## 2H-MoS2 (space group P63/mmc), interstitial Mn
r2SCAN+rVV10 results
distance from the Mn atom to its nearest neighbour, S (charge +2): 2.45 Å
distance from the Mn atom to its nearest neighbour, S (charge +1): 2.42 Å
distance from the Mn atom to its nearest neighbour, S (charge -2): 2.12 Å